{"formula": "V2CrFe", "sg": "Fm-3m", "case": "+3% shear, axes [110] and [001]", "xc": "r2SCAN meta-GGA", "mean distance to the nearest neighbour [Å]": 2.445, "shortest distance from V to its first shell of neighbours [Å]": 2.443, "longest distance from V to its first shell of neighbours [Å]": 2.518}
{"formula": "Ti3Pt4Bi4", "sg": "I-42m", "case": "biaxially strained by +2% in the (100) plane, cell otherwise fixed", "xc": "evGW0@r2SCAN", "theoretical band gap [eV]": 0.5}
{"formula": "KAlSiO4", "sg": "I-4", "case": "-0.5% biaxial strain in the (001) plane", "xc": "optB88-vdW", "mean electron mass [electron masses]": 0.50}
{"formula": "Fe3Co4Si2", "sg": "P-3m1", "xc": "SevenNet-l3i5 (machine-learned potential)", "shear modulus (Hill average) [GPa]": 46.68, "Young's modulus (Hill average) [GPa]": 129.3, "elastic constant C11 [GPa]": 297.8, "elastic constant C12 [GPa]": 145.0, "elastic constant C13 [GPa]": 112.6, "elastic constant C33 [GPa]": 353.3}
{"formula": "tetragonal calcium titanium trioxide", "case": "-2.25% uniaxial deformation along [001]", "xc": "DFT (PBEsol)", "hole mass (harmonic mean over directions) [m_e]": 1.959, "energy relative to the unstrained cell [meV/atom]": 6.237, "uniaxial stress, positive in tension [GPa]": -8.002}
{"formula": "GePtO4", "sg": "I4_1md", "xc": "HSE06 hybrid DFT", "theoretical band gap [eV]": 2.8}
{"formula": "Na3NbS2Se2", "sg": "Cmm2", "xc": "DFT (PBEsol)", "theoretical band gap [eV]": 2.5}
{"formula": "NbTiMoCo", "sg": "P4mm", "xc": "DFT (PBEsol)", "density [g/cm³]": 8.423, "mean distance to the nearest neighbour [Å]": 2.651, "lattice constant a [Å]": 3.107, "lattice constant c [Å]": 6.039, "mean distance from the Nb site to its 14 nearest neighbours [Å]": 2.846}